Computed values

Calculations on the (110) surface of CdTe (Pbca) (9.0 Å film) with PBEsol yield an EA of 4.22 eV. Experiment gives CdTe (zinc blende, F-43m) an electron affinity of 4.28 eV (300 K).